First-principles data

Within Tersoff (force field), trigonal ordered Ge₀.₆₂₅Si₀.₃₇₅ in P3m1, trigonal (+1.2% uniaxial strain along [1-100]) is found to have a strain energy of 1.384 meV/atom and a uniaxial tensile stress (negative in compression) of 1.714 GPa. monoclinic CuIn₂Al₃O₈ in Cm, monoclinic (-1.6% biaxial strain in the (001) plane) was studied in DFT-PBE, where its distance from Al to its farthest first-shell neighbor equals 2.025 Å and its perpendicular strain ε_⊥ along the (001) normal equals 1.757 %. Within AM05, monoclinic Hf₃CN₂ in C2/m, monoclinic (-3% biaxial strain in the (001) plane, other dimensions held) is found to have a density of states N(E) averaged over approximately E_F ± 0.4 eV of 0.232 states/eV per atom, a strain energy of 50.14 meV/atom and an average in-plane stress (tensile positive) of -25.08 GPa. Within DFT-PBE, monoclinic ordered Hf₀.₅Zr₀.₅O₂ in P2₁/c, monoclinic (remark: doubtful: it includes the strain energy of another functional's geometry) is found to have an E_f of -3.49 eV atom⁻¹.